## trigonal HfS2(0001)/trigonal HfSe2(0001) junction
r²SCAN+rVV10 results
separation work: 0.304 J/m^2
d_min (film–substrate): 3.74 Å
interface dipole: -0.0107 eV

## hexagonal AlN(11-20)/orthorhombic Zn2PN3(100) junction
r²SCAN+rVV10 results
separation work: 4.15 J/m^2
d_min (film–substrate): 1.94 Å
interface dipole: 0.642 eV

## hexagonal GaS(0001)/trigonal La2O3(0001) junction
r²SCAN+rVV10 results
separation work: 0.302 J/m^2
d_min (film–substrate): 3.11 Å
interface dipole: -0.0646 eV

## cubic YbHg(111)/cubic AlSb(111)B junction, coincidence cell 2
r²SCAN+rVV10 results
remark: this method failed a lab check: work of separation
separation work: 1.47 J/m^2

## cubic MgAu(110)/orthorhombic AlGaN2(010) [wurtzite (10-10)] junction, coincidence cell 2
r²SCAN+rVV10 results
remark: this method failed a lab check: work of separation
separation work: 1.59 J/m^2

## orthorhombic CaSnO3(001)/orthorhombic BaSiN2(010) junction
r²SCAN+rVV10 results
separation work: 0.682 J/m^2
d_min (film–substrate): 2.74 Å
interface dipole: 2.03 eV

## cubic NaF(100)/tetragonal Ba2OTe(001) junction
r²SCAN+rVV10 results
separation work: 0.295 J/m^2
d_min (film–substrate): 3.11 Å
interface dipole: -0.754 eV

## cubic HfN(100)/orthorhombic W2C(111) junction
r²SCAN+rVV10 results
separation work: 3.64 J/m^2
d_min (film–substrate): 2.10 Å
contact potential across the interface: -2.23 eV

## cubic Pt(111)/tetragonal FePd(101) junction
r²SCAN+rVV10 results
separation work: 4.34 J/m^2
d_min (film–substrate): 2.65 Å
contact potential across the interface: 1.04 eV

## Fm-3m SrCl2(111) on Fm-3m Li2O(111)
r²SCAN+rVV10 results
separation work: 0.213 J/m^2
d_min (film–substrate): 2.62 Å
interface dipole: 0.365 eV

## cubic Au(110)/rhombohedral Al2O3(01-12) junction, coincidence cell 2
r²SCAN+rVV10 results
remark: this method failed a lab check: work of separation
separation work: 0.897 J/m^2

## P63/mmc Hf(0001) on F-43m BAs(111)A, fit 3
r²SCAN+rVV10 results
remark: this method failed a lab check: work of separation
separation work: 3.96 J/m^2

## Ia-3 Gd2O3(110) on Pnma Sb2S3(100)
r²SCAN+rVV10 results
separation work: 0.626 J/m^2
d_min (film–substrate): 2.01 Å
interface dipole: -1.31 eV

## Fd-3m LiZn(100) on R-3c GaBO3(10-11)
r²SCAN+rVV10 results
remark: this method failed a lab check: work of separation
separation work: 1.46 J/m^2

## hexagonal Ta5N6(0001)/trigonal PbSb2O6(11-20) junction, coincidence cell 3
r²SCAN+rVV10 results
remark: this method failed a lab check: work of separation
separation work: 3.88 J/m^2

## tetragonal HfSiO4(100)/orthorhombic Ca2GeO4(101) junction
r²SCAN+rVV10 results
separation work: 1.77 J/m^2
d_min (film–substrate): 2.01 Å
interface dipole: 3.14 eV

## cubic ZrN(100)/cubic YH2(111) junction
r²SCAN+rVV10 results
separation work: 1.63 J/m^2
d_min (film–substrate): 2.11 Å
contact potential across the interface: -0.720 eV

## trigonal MgCl2(0001)/hexagonal Ba4Ta2O9(0001) junction
r²SCAN+rVV10 results
separation work: 0.167 J/m^2
d_min (film–substrate): 3.38 Å
interface dipole: 0.133 eV

## hexagonal NbN(10-10)/cubic CaTe(100) junction
r²SCAN+rVV10 results
remark: this method failed a lab check: work of separation
separation work: 0.440 J/m^2

## R-3c Al2O3(0001) on P-3m1 TiS2(0001)
r²SCAN+rVV10 results
separation work: 0.629 J/m^2
d_min (film–substrate): 2.50 Å
interface dipole: -0.684 eV

## P63/mcm Ti5Si3(10-10) on Ia-3 In2O3(110)
r²SCAN+rVV10 results
remark: this method failed a lab check: work of separation
separation work: 4.08 J/m^2

## F-43m BP(111)B on F-43m SiC(111)A, fit 4
r²SCAN+rVV10 results
separation work: 6.22 J/m^2
d_min (film–substrate): 1.76 Å
interface dipole: 1.37 eV

## I4/mmm MoSi2(110) on R-3m B6O(0001), fit 3
r²SCAN+rVV10 results
remark: this method failed a lab check: work of separation
separation work: 3.20 J/m^2

## cubic Pt(100)/tetragonal BiOCl(001) junction
r²SCAN+rVV10 results
remark: this method failed a lab check: work of separation
separation work: 0.716 J/m^2

## Au(111) on a V2C(111) (ζ-Fe2N type) substrate
r²SCAN+rVV10 results
ideal work of separation (W_sep): 2.83 J/m^2
work of adhesion Wad (at most 2γ_metal): 2.45 J/m^2
θc: 0 degrees
separation between the metal and substrate slabs: 1.55 Å

## P42/mnm IrO2(101) on P63/mmc Be(10-11), fit 3
r²SCAN+rVV10 results
separation work: 4.75 J/m^2
d_min (film–substrate): 1.56 Å
contact potential across the interface: 0.210 eV

## cubic NaF(100)/cubic Gd2Ti2O7(100) junction
r²SCAN+rVV10 results
separation work: 0.447 J/m^2
d_min (film–substrate): 2.13 Å
interface dipole: -1.49 eV

## R-3 MgPdF6(01-12) on R-3c Al2O3(01-12)
r²SCAN+rVV10 results
separation work: 1.05 J/m^2
d_min (film–substrate): 1.81 Å
interface dipole: 1.99 eV

## cubic ZnS(110)/orthorhombic GdScO3(100) junction
r²SCAN+rVV10 results
separation work: 1.28 J/m^2
d_min (film–substrate): 1.97 Å
interface dipole: 1.32 eV

## Fm-3m NiSi2(110) on Fm-3m NaCl(100)
r²SCAN+rVV10 results
remark: this method failed a lab check: work of separation
separation work: 0.281 J/m^2

## tetragonal In(101)/tetragonal Sr3Ti2O7(001) junction
r²SCAN+rVV10 results
remark: this method failed a lab check: work of separation
separation work: 0.689 J/m^2

## tetragonal Nb4O5(100)/cubic NaCl(110) junction
r²SCAN+rVV10 results
remark: this method failed a lab check: work of separation
separation work: 0.794 J/m^2